{"compound": "beta-Al₂TiO₅", "space_group": "Cmcm, orthorhombic", "method": "HISS", "calculated widest band gap in the vicinity of the Fermi level [eV]": 5.717, "calculated occupied-unoccupied gap [eV]": 5.717}
{"compound": "La4Si3", "space_group": "I-43d", "method": "DFT (r2SCAN)", "remark": "doubtful: the average over energy may be far from the value at the Fermi level itself, and can even change the other way", "DOS within ~0.4 eV of E_F [states/eV per atom]": 0.419}
{"compound": "TlF (010) surface", "space_group": "Pmmn, orthorhombic", "system": "17.8 Å film", "method": "WC", "remark": "doubtful: it includes the strain energy of another functional's geometry", "γ_surf [J m⁻²]": 0.19}
{"compound": "K₂AuI₅", "space_group": "C2/m, monoclinic", "method": "DFT (LDA)", "calculated energy band gap [eV]": 0.62}
{"compound": "In₇N₃P₃As", "space_group": "Cm, monoclinic", "system": "Pb_{In} defect (site 3 of 7), 1 in 14", "method": "r²SCAN+SOC", "remark": "doubtful: it includes the strain energy of another functional's geometry", "substitution energy E_sub [eV]": 1.79}
{"compound": "Ag3O4", "system": "(010) film, about 9 Å thick, with S for the outermost O", "method": "AM05", "DOS within ~0.2 eV of E_F [states/eV per atom]": 0.459}
{"compound": "In₄GaAs₃N₂", "space_group": "C2/m, monoclinic", "method": "DFT (LDA)", "remark": "doubtful: it includes the strain energy of another functional's geometry", "formation energy per atom [eV atom⁻¹]": 0.06}
{"compound": "Fe₇Ir (100) surface", "space_group": "I4/mmm, tetragonal", "system": "8.0 Å film", "method": "r²SCAN+rVV10", "remark": "doubtful: it includes the strain energy of another functional's geometry", "γ_surf [J m⁻²]": 2.84}